DFT results

## Co (space group No. 194), [-12-10]-oriented step edge, as found on vicinal surfaces inclined toward (0001), on the (10-11) face, vicinal surface: (30-34), unreconstructed, step height: one layer, terrace width: 14.5 Å, terrace termination: short d12, edge termination: lowest PBEsol energy, min. CN: 7 (Co), site average: Co atoms with CN 9, r_cut = 2.92 Å
DFT-PBEsol results
outward displacement from the bulk position normal to the vicinal surface: -0.01 angstrom
mean signed deviation of bond lengths from their bulk values: -0.5 %
occupied d-band center relative to the Fermi level: -2.00 eV
site-resolved magnetic moment: 1.69 μB